Computed values

- triclinic TlCa8Cr7F40 (No. 2): r2SCAN+U density 3.39 g/cm³, energy above competing phases 18 meV/atom